Compound	Space group	Case	Theory	Remark	Result
the reactant complex of the gas-phase ligand exchange Hf(CH3O)4 + Zn(C2H5)2 → Hf(C2H5)(CH3O)3 + Zn(C2H5)(CH3O)	-	singlet	ωB97X-D3(BJ)	-	Zn-O distance (bond that the reaction forms) 2.47 Å; Zn-O Mayer bond order (bond that the reaction forms) 0.08
amorphous InZnO_x (In/Zn = 1/5)	-	Zn atom (neighbours O at 1.98, 1.98 and 2.00 Å; H at 1.69 Å; nearest metal Zn at 2.92 Å; 1.69 Å from the defect) at an O vacancy holding two H (charge +2; as one H on metal and a hydroxyl; the missing O was bonded to 2 In and 2 Zn; nearest metals Zn at 1.9 Å, Zn at 1.9 Å, In at 2.6 Å, In at 2.9 Å and Zn at 3.3 Å)	r2SCAN ΔSCF	not checked against measurements; a learned potential made the glass; without the cell's charged background, about 0.2 eV higher per unit of positive charge	core-level Zn 2p binding-energy shift (relative to its element's mean in the defect-free film) 0.14 eV
amorphous In-Ga-Zn oxide (In:Ga:Zn = 1:3:2)	-	O atom (bonded to 2 Ga and 1 Zn; 2.98 Å from the defect) at interstitial H (charge -1; as H on metal; nearest metals Zn at 1.8 Å, In at 2.0 Å, Zn at 2.6 Å, Ga at 2.8 Å and Ga at 2.9 Å)	r²SCAN	not checked against measurements; a learned potential made the glass; usually not the lowest form at this charge; without the cell's charged background, about 0.2 eV higher per unit of positive charge; with the core hole its sign may differ	initial-state O 1s binding-energy shift (relative to its element's mean in the defect-free film) -0.29 eV; initial-state O 1s binding-energy shift (relative to the same atom without the defect) -0.22 eV
bare GaAs(110)	-	F atom (bonded to W; one of 6 alike) of intact adsorbed WF6, coverage 0.74 per nm²	HSE06 ΔSCF on r2SCAN+rVV10 geometries	not checked against measurements; less sure, as electrons probably drifted into a level that the hole pulls down	core-level F 1s binding-energy shift (relative to F bonded to W in gaseous WF6) -3.38 eV
gas-phase reaction TaCpCl4 → TaCpCl3 + Cl	-	-	a collision-limit estimate on PBE0-D3(BJ)	not checked against measurements	log10 of an upper bound on the high-pressure rate constant in s⁻¹ (200 °C) -18.5; log10 of an upper bound on the high-pressure rate constant in s⁻¹ (300 °C) -12.3; log10 of an upper bound on the high-pressure rate constant in s⁻¹ (400 °C) -8.0
Ti2AlN	P63/mmc, hexagonal	iron on the aluminum site (Fe_Al)	r²SCAN	not checked against measurements	solution energy (against bulk Fe and bulk Al) 1.34 eV
reaction Mo(CH2CHCH2)Cp(CO)2* + H* → MoCp(CO)2* + CH3CHCH2* on Mo(111)	-	-	rev-vdW-DF2	this method missed its lab check; the saddle is only one stage's, and another may be higher; the barrier may be far too high, as the path may not begin at the reactant's lowest pose; DFT didn't follow the whole path	activation barrier from the separately adsorbed reactants 1.30 eV
amorphous HfO2 with 6.7 F per nm²	-	intact adsorbed EtOH, coverage 0.84 per nm²	r2SCAN on r2SCAN+rVV10 geometries	one small patch, and a learned potential made the glass; the surface is metastable, as it has a lower form; a bond of the surface opens	shift of the vacuum level by the adsorbate (relative to the adsorbate-free surface) -0.60 eV
Hf at the Ru(0001)/O-terminated α-quartz SiO2(0001) coincidence interface	-	area per solute 0.82 nm², supercell with 13:4 surface cells, rotation angle 13.9°, in-plane strains in SiO2 of -0.9% and -0.9%	r²SCAN	not checked against measurements; an idealized interface, with no sites tried inside the SiO2; the fracture surfaces are metastable; the bare oxygen-rich face may have a lower form	free-surface segregation energy from a substitutional site in bulk Ru (negative if bound) (solute on the Ru fracture surface) -1.15 eV
amorphous InZnO_x (In/Zn = 1/1)	-	O atom (bonded to 4 In; 2.62 Å from the defect) at interstitial H (charge -1; as H on metal; nearest metals In at 1.9 Å, In at 2.0 Å, In at 2.6 Å, In at 3.2 Å and In at 3.5 Å)	r²SCAN	not checked against measurements; a learned potential made the glass; usually not the lowest form at this charge; without the cell's charged background, about 0.2 eV higher per unit of positive charge; with the core hole its sign may differ	initial-state O 1s binding-energy shift (relative to its element's mean in the defect-free film) 0.01 eV; initial-state O 1s binding-energy shift (relative to the same atom without the defect) -0.07 eV
gas-phase insertion Pt(CH3)3Cp + SiCl2 → Pt(SiCl2CH3)(CH3)2Cp	-	-	ωB97X-D3(BJ)	-	reaction entropy at 298 K and 1 bar -198.3 J/(mol K); zero-point contribution to the reaction enthalpy 7.6 kJ/mol
ordered Hf0.5Zr0.5O2	Pc, monoclinic	manganese on the hafnium site (Mn_Hf), polar orthorhombic phase, Hf and Zr in alternate (001) planes, charge +1, spin 2, about C1 symmetry, nucleus: Zr with 7 O at 2.02 to 2.33 Å, 3.28 Å from the atom with the most spin	HSE	hardly checked against measurements for such a metal; a state with opposed spins is lower; the ground state is unsure; the isotropic part is numerically unsure by about 3 MHz; the isotropic part lacks core polarization	principal ⁹¹Zr hyperfine value (smallest in size) -2.92 MHz; principal ⁹¹Zr hyperfine value (middle in size) -3.08 MHz; principal ⁹¹Zr hyperfine value (largest in size) -4.26 MHz